Relaxed structures from a DFT study of interstitial Ti at the perfect screw dislocation in Ge (Fd-3m)

They can include metastable forms and reference structures, such as a clean host or a free molecule. Learned potentials proposed many of the starting structures, and made any amorphous part.

The defect in the dipole's cell (Ge576Ti, charge +2, net moment 0.9 μB), relaxed in r2SCAN:
577
Lattice="21.2816 -19.7002 2.0054 20.7081 19.7002 -2.014 0 0 16.0607" pbc="T T T"
Ge 30.169 10.258 -0.998
Ge 27.833 9.492 -0.768
Ge 13.863 6.905 -0.673
Ge 13.869 9.365 -0.748
Ge 25.517 6.2 -0.557
Ge 16.187 10.202 -0.597
Ge 23.173 10.286 -0.57
Ge 16.189 12.663 -0.567
Ge 25.486 13.592 -0.611
Ge 18.553 6.137 -0.495
Ge 20.866 6.981 -0.481
Ge 20.856 9.443 -0.529
Ge 23.166 12.749 -0.518
Ge 18.502 13.505 -0.482
Ge 18.585 3.678 -0.344
Ge 18.481 15.964 -0.342
Ge 20.784 16.822 -0.316
Ge 14.189 -0.472 0.05
Ge 16.448 0.38 -0.031
Ge 23.257 0.437 -0.047
Ge 40.828 0.409 -0.002
Ge 20.714 19.278 -0.048
Ge 5.832 0.472 0.085
Ge 30.036 0.58 0.323
Ge 25.742 -3.668 0.411
Ge 14.114 -2.936 0.377
Ge 5.711 2.921 0.376
Ge 36.086 3.639 0.415
Ge 28.059 -2.827 0.559
Ge 33.771 2.787 0.551
Ge 8.044 3.669 0.63
Ge 11.834 -3.872 0.671
Ge 8.042 6.148 0.732
Ge 11.825 -6.291 0.752
Ge 30.464 -6.986 0.864
Ge 31.347 6.984 0.891
Ge 10.358 9.411 1.003
Ge 31.356 9.444 0.959
Ge 9.47 -6.981 1.087
Ge 10.357 6.946 1.087
Ge 32.796 -6.227 1.201
Ge 28.995 6.286 1.219
Ge 12.698 10.172 1.225
Ge 32.817 -3.771 1.289
Ge 28.987 3.865 1.3
Ge 26.671 10.3 1.287
Ge 26.671 12.766 1.347
Ge 7.062 -2.773 1.439
Ge 12.749 2.8 1.402
Ge 15.047 6.11 1.388
Ge 17.362 9.398 1.429
Ge 24.347 9.475 1.422
Ge 15.018 13.468 1.433
Ge 15.067 3.646 1.547
Ge 22.038 6.17 1.537
Ge 17.369 6.938 1.485
Ge 24.353 7.014 1.461
Ge 19.678 10.24 1.477
Ge 19.669 12.7 1.522
Ge 21.981 13.545 1.514
Ge 4.748 -3.639 1.561
Ge 35.125 -2.946 1.572
Ge 26.709 2.923 1.596
Ge 10.752 -0.565 1.677
Ge 19.759 2.859 1.702
Ge 22.064 3.709 1.682
Ge 21.95 16.003 1.662
Ge 35.084 -0.494 1.901
Ge 26.637 0.459 1.942
Ge 17.537 -0.45 2.043
Ge 24.378 -0.395 2.007
Ge 2.288 0.439 1.992
Ge 12.969 0.372 1.965
Ge 19.837 0.404 1.997
Ge 37.37 0.379 1.995
Ge 6.968 -0.339 2.117
Ge 20.046 -16.836 2.281
Ge 22.349 -15.982 2.301
Ge 22.236 -3.697 2.306
Ge 17.595 -2.908 2.283
Ge 22.322 -13.523 2.44
Ge 19.955 -6.996 2.444
Ge 15.287 -3.751 2.387
Ge 24.54 -2.843 2.351
Ge 37.273 2.828 2.365
Ge 4.541 3.74 2.39
Ge 17.661 -12.757 2.485
Ge 24.636 -12.685 2.513
Ge 17.65 -10.296 2.536
Ge 24.633 -10.224 2.547
Ge 19.967 -9.457 2.49
Ge 15.3 -6.208 2.53
Ge 22.269 -6.155 2.453
Ge 15.341 -13.594 2.581
Ge 26.953 -6.927 2.616
Ge 10.623 -2.889 2.617
Ge 12.985 -9.49 2.744
Ge 26.949 -9.384 2.684
Ge 12.987 -7.04 2.747
Ge 29.306 -3.665 2.676
Ge 32.551 3.659 2.678
Ge 29.29 -6.136 2.802
Ge 9.196 3.007 2.764
Ge 32.547 6.127 2.815
Ge 30.09 0.613 2.91
Ge 9.098 0.598 3.05
Ge 30.173 10.273 3.023
Ge 33.994 -7.082 3.217
Ge 8.297 -6.125 3.165
Ge 30.205 3.017 3.217
Ge 11.546 6.111 3.166
Ge 8.313 -3.651 3.285
Ge 31.642 -2.952 3.262
Ge 11.549 3.641 3.315
Ge 27.841 7.031 3.287
Ge 13.865 9.389 3.289
Ge 27.842 9.489 3.271
Ge 13.87 6.925 3.359
Ge 16.191 10.202 3.423
Ge 23.17 10.277 3.445
Ge 25.482 13.578 3.396
Ge 18.544 6.13 3.52
Ge 25.523 6.203 3.464
Ge 20.859 6.974 3.532
Ge 20.852 9.435 3.484
Ge 16.187 12.659 3.452
Ge 23.164 12.738 3.494
Ge 18.498 13.509 3.539
Ge 36.295 -3.774 3.573
Ge 3.544 -2.837 3.631
Ge 16.26 2.821 3.615
Ge 25.543 3.743 3.599
Ge 38.596 -2.918 3.69
Ge 23.239 2.895 3.71
Ge 18.573 3.669 3.669
Ge 18.475 15.97 3.68
Ge 20.777 16.825 3.707
Ge 27.983 -0.331 3.891
Ge 38.548 -0.462 3.961
Ge 3.373 -0.393 3.992
Ge 21.016 -0.417 4.031
Ge 16.305 0.373 3.995
Ge 23.303 0.441 4.009
Ge 34.006 0.386 3.977
Ge 40.842 0.403 4.007
Ge 20.69 19.278 4.005
Ge 31.817 -0.626 4.071
Ge 13.986 -0.486 4.102
Ge 5.632 0.459 4.069
Ge 23.519 -16.807 4.283
Ge 18.873 -16.021 4.325
Ge 18.767 -3.727 4.307
Ge 21.073 -2.874 4.284
Ge 18.791 -6.186 4.446
Ge 25.75 -3.638 4.418
Ge 14.111 -2.935 4.392
Ge 5.708 2.923 4.394
Ge 36.079 3.652 4.434
Ge 18.839 -13.56 4.471
Ge 25.805 -13.502 4.524
Ge 21.154 -12.716 4.458
Ge 21.143 -10.254 4.5
Ge 23.462 -9.414 4.539
Ge 16.476 -7.023 4.524
Ge 23.455 -6.951 4.485
Ge 28.067 -2.774 4.528
Ge 14.169 -12.777 4.636
Ge 16.482 -9.483 4.56
Ge 25.774 -6.107 4.577
Ge 11.777 -3.683 4.648
Ge 33.765 2.808 4.576
Ge 28.126 -12.689 4.695
Ge 14.166 -10.322 4.701
Ge 28.125 -10.232 4.707
Ge 7.988 3.859 4.686
Ge 11.78 -6.162 4.753
Ge 7.997 6.279 4.763
Ge 30.46 -6.995 4.878
Ge 31.358 6.961 4.891
Ge 30.454 -9.454 4.957
Ge 10.359 9.426 5.018
Ge 31.357 9.427 4.966
Ge 9.464 -6.961 5.113
Ge 10.352 6.965 5.096
Ge 32.817 -6.317 5.195
Ge 32.832 -3.901 5.247
Ge 29.04 6.168 5.24
Ge 29.047 3.696 5.333
Ge 12.687 10.205 5.269
Ge 26.659 10.311 5.303
Ge 7.073 -2.814 5.421
Ge 15.047 6.089 5.407
Ge 17.363 9.395 5.448
Ge 24.344 9.471 5.438
Ge 26.658 12.769 5.368
Ge 12.76 2.759 5.45
Ge 22.034 6.171 5.549
Ge 17.367 6.932 5.505
Ge 24.348 7.01 5.475
Ge 19.681 10.237 5.493
Ge 19.676 12.699 5.534
Ge 15.017 13.463 5.453
Ge 21.99 13.547 5.527
Ge 4.755 -3.661 5.565
Ge 35.105 -2.97 5.575
Ge 26.723 2.922 5.607
Ge 15.076 3.621 5.569
Ge 9.067 0.552 5.692
Ge 19.754 2.859 5.712
Ge 22.06 3.711 5.691
Ge 21.963 16.009 5.673
Ge 35.167 -0.511 5.912
Ge 26.878 0.479 5.944
Ge 17.539 -0.454 6.004
Ge 6.852 -0.387 5.982
Ge 24.547 -0.379 6.02
Ge 19.824 0.403 5.977
Ge 37.42 0.374 6.023
Ge 12.849 0.326 6.131
Ge 2.282 0.436 6.065
Ge 20.046 -16.842 6.296
Ge 22.351 -15.993 6.315
Ge 22.257 -3.682 6.324
Ge 17.588 -2.909 6.288
Ge 15.282 -3.756 6.405
Ge 24.571 -2.828 6.373
Ge 37.269 2.82 6.375
Ge 4.538 3.741 6.404
Ge 22.326 -13.531 6.454
Ge 17.662 -12.749 6.502
Ge 24.641 -12.691 6.529
Ge 19.972 -9.449 6.508
Ge 19.964 -6.988 6.463
Ge 15.3 -6.214 6.536
Ge 22.281 -6.144 6.47
Ge 15.345 -13.586 6.605
Ge 17.654 -10.288 6.553
Ge 24.632 -10.231 6.561
Ge 26.947 -6.951 6.623
Ge 31.637 -0.607 6.618
Ge 9.198 2.876 6.631
Ge 12.979 -9.489 6.726
Ge 26.956 -9.417 6.691
Ge 12.978 -7.029 6.71
Ge 29.258 -3.663 6.655
Ge 32.523 3.658 6.705
Ge 29.268 -6.134 6.806
Ge 10.625 -3.019 6.781
Ge 32.536 6.128 6.835
Ge 30.171 10.254 7.031
Ge 31.608 -2.991 7.13
Ge 10.72 -0.61 7.066
Ge 8.276 -6.124 7.191
Ge 11.525 6.108 7.173
Ge 33.973 -7.035 7.271
Ge 8.274 -3.655 7.333
Ge 30.227 2.873 7.323
Ge 11.509 3.635 7.297
Ge 27.84 7.019 7.261
Ge 13.868 9.364 7.295
Ge 27.84 9.474 7.262
Ge 13.863 6.904 7.365
Ge 16.187 10.2 7.438
Ge 25.488 13.591 7.421
Ge 18.554 6.136 7.537
Ge 25.524 6.193 7.471
Ge 20.868 6.98 7.55
Ge 20.858 9.44 7.502
Ge 23.175 10.283 7.461
Ge 16.189 12.661 7.469
Ge 23.169 12.746 7.513
Ge 36.287 -3.784 7.573
Ge 3.566 -2.839 7.636
Ge 16.28 2.824 7.641
Ge 25.542 3.734 7.611
Ge 18.503 13.503 7.55
Ge 38.582 -2.917 7.714
Ge 23.234 2.893 7.715
Ge 18.586 3.678 7.687
Ge 18.48 15.962 7.688
Ge 20.783 16.822 7.714
Ge 33.734 0.316 7.817
Ge 38.502 -0.464 8.018
Ge 3.519 -0.391 8.013
Ge 20.993 -0.419 8.016
Ge 16.446 0.378 7.999
Ge 23.299 0.435 7.967
Ge 40.791 0.404 8.047
Ge 20.712 19.277 7.979
Ge 14.188 -0.473 8.08
Ge 27.99 -0.333 8.07
Ge 5.836 0.473 8.117
Ge 30.272 0.56 8.219
Ge 23.512 -16.805 8.31
Ge 18.867 -16.021 8.338
Ge 18.76 -3.722 8.317
Ge 21.069 -2.874 8.292
Ge 25.768 -3.646 8.436
Ge 14.113 -2.937 8.408
Ge 5.713 2.922 8.407
Ge 36.054 3.622 8.44
Ge 18.838 -13.562 8.483
Ge 25.807 -13.501 8.549
Ge 21.153 -12.718 8.469
Ge 21.145 -10.257 8.514
Ge 16.468 -7.023 8.54
Ge 23.458 -6.952 8.501
Ge 18.784 -6.183 8.459
Ge 16.476 -9.483 8.576
Ge 23.463 -9.415 8.553
Ge 25.779 -6.113 8.589
Ge 28.087 -2.782 8.571
Ge 33.731 2.752 8.572
Ge 14.154 -12.761 8.65
Ge 14.149 -10.295 8.712
Ge 11.833 -3.873 8.702
Ge 8.045 3.672 8.661
Ge 28.12 -12.665 8.762
Ge 28.121 -10.212 8.752
Ge 11.824 -6.293 8.782
Ge 8.043 6.152 8.762
Ge 30.445 -6.974 8.886
Ge 31.349 6.97 8.913
Ge 30.458 -9.442 8.974
Ge 10.356 9.42 9.031
Ge 31.355 9.433 8.987
Ge 9.47 -6.984 9.117
Ge 10.358 6.952 9.117
Ge 32.758 -6.176 9.225
Ge 29.006 6.242 9.25
Ge 32.76 -3.679 9.271
Ge 29.005 3.806 9.305
Ge 12.689 10.201 9.251
Ge 26.676 10.291 9.315
Ge 12.75 2.799 9.433
Ge 15.05 6.104 9.419
Ge 26.674 12.76 9.377
Ge 7.064 -2.773 9.469
Ge 17.369 6.938 9.517
Ge 24.357 7.009 9.488
Ge 17.363 9.399 9.462
Ge 24.35 9.471 9.452
Ge 19.679 10.239 9.508
Ge 15.009 13.481 9.458
Ge 21.984 13.544 9.543
Ge 4.751 -3.64 9.592
Ge 35.104 -2.977 9.581
Ge 26.712 2.919 9.626
Ge 15.069 3.642 9.577
Ge 22.042 6.168 9.565
Ge 19.672 12.699 9.552
Ge 10.753 -0.566 9.708
Ge 19.761 2.857 9.73
Ge 22.068 3.706 9.708
Ge 21.953 16.002 9.69
Ge 34.94 -0.53 9.881
Ge 24.411 -0.395 10.03
Ge 2.287 0.44 10.02
Ge 12.97 0.371 9.995
Ge 19.842 0.402 10.015
Ge 37.268 0.393 10.036
Ge 26.684 0.456 9.961
Ge 17.541 -0.453 10.067
Ge 6.974 -0.339 10.146
Ti 32.055 -0.332 10.1
Ge 20.033 -16.839 10.315
Ge 22.341 -15.985 10.333
Ge 22.242 -3.696 10.335
Ge 17.595 -2.91 10.311
Ge 15.286 -3.753 10.417
Ge 24.551 -2.844 10.377
Ge 37.235 2.842 10.404
Ge 4.542 3.742 10.419
Ge 22.318 -13.524 10.471
Ge 17.65 -12.767 10.515
Ge 24.634 -12.683 10.544
Ge 19.964 -9.461 10.521
Ge 19.955 -6.998 10.474
Ge 22.271 -6.156 10.482
Ge 15.325 -13.605 10.609
Ge 17.645 -10.302 10.566
Ge 24.633 -10.221 10.577
Ge 26.953 -6.915 10.647
Ge 15.299 -6.211 10.559
Ge 10.624 -2.891 10.648
Ge 26.951 -9.376 10.714
Ge 29.302 -3.64 10.687
Ge 32.517 3.635 10.717
Ge 12.983 -9.496 10.772
Ge 12.986 -7.044 10.776
Ge 29.291 -6.118 10.836
Ge 9.199 3.009 10.793
Ge 32.531 6.111 10.847
Ge 9.102 0.599 11.08
Ge 30.173 10.267 11.051
Ge 33.972 -7.039 11.239
Ge 8.297 -6.128 11.195
Ge 11.547 6.114 11.194
Ge 8.313 -3.653 11.315
Ge 31.589 -2.783 11.309
Ge 29.978 0.55 11.294
Ge 30.167 2.984 11.282
Ge 11.551 3.643 11.343
Ge 27.846 7.013 11.312
Ge 13.864 9.395 11.306
Ge 27.844 9.477 11.299
Ge 13.87 6.93 11.382
Ge 16.188 10.212 11.45
Ge 25.483 13.578 11.423
Ge 18.546 6.129 11.549
Ge 25.523 6.2 11.494
Ge 20.854 9.434 11.514
Ge 23.171 10.276 11.473
Ge 16.183 12.673 11.48
Ge 23.165 12.738 11.524
Ge 36.285 -3.759 11.604
Ge 16.262 2.817 11.644
Ge 25.541 3.741 11.628
Ge 20.861 6.973 11.56
Ge 18.498 13.513 11.564
Ge 38.592 -2.914 11.715
Ge 3.546 -2.837 11.658
Ge 23.236 2.893 11.739
Ge 18.574 3.668 11.697
Ge 18.476 15.973 11.705
Ge 20.78 16.826 11.731
Ge 38.521 -0.458 11.973
Ge 3.38 -0.392 12.015
Ge 21.01 -0.421 12.05
Ge 27.86 -0.396 12.012
Ge 16.308 0.371 12.021
Ge 23.295 0.437 12.02
Ge 40.827 0.405 12.018
Ge 20.697 19.28 12.014
Ge 13.988 -0.488 12.13
Ge 33.909 0.425 12.111
Ge 5.637 0.461 12.095
Ge 23.52 -16.806 12.312
Ge 18.764 -3.73 12.335
Ge 21.071 -2.877 12.311
Ge 18.854 -16.03 12.358
Ge 14.111 -2.937 12.421
Ge 5.711 2.924 12.422
Ge 18.826 -13.566 12.501
Ge 21.145 -12.723 12.488
Ge 21.137 -10.261 12.53
Ge 23.446 -6.96 12.517
Ge 18.788 -6.19 12.475
Ge 25.734 -3.658 12.454
Ge 36.066 3.665 12.483
Ge 25.807 -13.499 12.554
Ge 16.476 -9.49 12.59
Ge 23.456 -9.422 12.57
Ge 16.473 -7.028 12.553
Ge 25.765 -6.122 12.613
Ge 28.06 -2.824 12.581
Ge 33.736 2.857 12.646
Ge 14.156 -12.789 12.666
Ge 28.128 -12.683 12.725
Ge 14.158 -10.331 12.73
Ge 28.128 -10.225 12.737
Ge 11.777 -3.686 12.678
Ge 7.99 3.861 12.715
Ge 11.78 -6.165 12.783
Ge 31.676 -0.462 12.758
Ge 8 6.281 12.791
Ge 30.463 -6.979 12.907
Ge 31.347 6.957 12.926
Ge 30.458 -9.443 12.986
Ge 10.363 9.429 13.045
Ge 31.353 9.424 12.998
Ge 9.464 -6.966 13.143
Ge 10.354 6.968 13.123
Ge 32.806 -6.249 13.216
Ge 32.822 -3.806 13.269
Ge 29.027 6.172 13.287
Ge 12.691 10.214 13.28
Ge 26.658 10.313 13.327
Ge 7.073 -2.814 13.45
Ge 29.025 3.7 13.395
Ge 15.048 6.09 13.43
Ge 26.657 12.771 13.395
Ge 12.761 2.76 13.479
Ge 17.367 6.934 13.531
Ge 24.346 7.012 13.504
Ge 17.362 9.397 13.473
Ge 24.343 9.473 13.467
Ge 19.68 10.239 13.52
Ge 15.016 13.484 13.481
Ge 4.755 -3.661 13.593
Ge 35.115 -2.935 13.612
Ge 26.702 2.922 13.649
Ge 15.077 3.622 13.596
Ge 22.033 6.171 13.579
Ge 19.674 12.702 13.562
Ge 21.989 13.549 13.555
Ge 9.068 0.552 13.721
Ge 19.752 2.858 13.741
Ge 22.058 3.711 13.721
Ge 21.962 16.01 13.701
Ge 17.537 -0.455 14.032
Ge 35.195 -0.481 13.962
Ge 6.852 -0.386 14.011
Ge 19.821 0.402 14.002
Ge 37.449 0.39 14.045
Ge 26.764 0.473 14.001
Ge 24.467 -0.391 14.062
Ge 2.287 0.438 14.082
Ge 12.851 0.326 14.159
Ge 20.043 -16.841 14.323
Ge 22.35 -15.993 14.341
Ge 17.587 -2.91 14.318
Ge 15.281 -3.758 14.435
Ge 22.244 -3.691 14.355
Ge 24.555 -2.839 14.407
Ge 37.283 2.833 14.406
Ge 4.54 3.74 14.432
Ge 22.325 -13.532 14.483
Ge 17.658 -12.749 14.535
Ge 19.968 -9.452 14.539
Ge 19.957 -6.992 14.494
Ge 22.273 -6.151 14.502
Ge 15.337 -13.577 14.64
Ge 24.64 -12.692 14.558
Ge 17.65 -10.289 14.584
Ge 24.631 -10.233 14.592
Ge 15.299 -6.216 14.565
Ge 26.957 -9.421 14.724
Ge 12.976 -7.032 14.74
Ge 26.946 -6.956 14.659
Ge 29.262 -3.68 14.716
Ge 9.198 2.876 14.661
Ge 12.976 -9.493 14.757
Ge 29.274 -6.149 14.85
Ge 10.625 -3.018 14.81
Ge 32.501 3.66 14.775
Ge 32.52 6.133 14.877
Ge 10.722 -0.609 15.094
Ge 8.276 -6.124 15.219
Ge 11.526 6.109 15.201
Ge 33.978 -7.027 15.281
Ge 31.626 -3.083 15.255
Ge 31.81 -0.657 15.278
Ge 11.51 3.635 15.326
Ge 27.826 7.043 15.293
Ge 8.273 -3.654 15.363
Ge 30.191 2.889 15.408
Ge 36.29 -3.759 15.617
Ge 38.593 -2.91 15.739
Ge 3.565 -2.839 15.664
Ge 16.279 2.827 15.671
Ge 23.223 2.894 15.75
Ge 25.53 3.742 15.651
Ge 38.554 -0.458 16.031
Ge 3.514 -0.391 16.039
Ge 33.95 0.356 15.976
Ge 20.965 -0.421 16.053
Ge 27.84 -0.399 16.084
Ge 23.515 -16.805 16.336
Ge 18.755 -3.724 16.348
Ge 21.061 -2.876 16.325
Ge 18.878 -16.015 16.368
Ge 18.842 -13.557 16.513
Ge 21.155 -12.718 16.499
Ge 21.143 -10.259 16.544
Ge 23.449 -6.961 16.532
Ge 18.78 -6.185 16.491
Ge 25.808 -13.502 16.578
Ge 16.473 -9.485 16.607
Ge 23.46 -9.421 16.584
Ge 16.464 -7.025 16.571
Ge 25.768 -6.129 16.624
Ge 14.148 -12.765 16.689
Ge 14.144 -10.297 16.746
Ge 28.121 -12.669 16.792
Ge 28.124 -10.216 16.784
Ge 30.461 -9.45 17.006
